| Crystal | Space group | System | Method | Remark | Result |
|---|---|---|---|---|---|
| 2H-MoS2 | P63/mmc | Re on Mo's site next to Se on S's site, 2H polytype, at the measured lattice, charge +1, atom: Re with 5 S at 2.38 Å and 1 Se at 2.50 Å, part of the defect | r²SCAN | - | ground-state partial charge on rhenium from Bader analysis 0.86 e |
| Re on Ta's site in amorphous Ta50N32O18 | - | mean over sites | r²SCAN | a learned potential made the glass | net atomic charge of Re from Bader analysis 0.22 e; atoms-in-molecules (AIM) volume of Re 16.6 Å^3; magnetic moment on Re 0 μB; first-neighbour distance of the Re atom 2.04 Å |
| tantalum disilicide (TaSi2) | P6_222 | Re_Si center | r²SCAN | - | q_Bader(Re) -0.71 e; magnetic moment on the Re atom 0 μB; relaxation volume 5.2 Å^3; shortest Re-Si interatomic distance 2.56 Å; shortest Re-Ta interatomic distance 2.65 Å |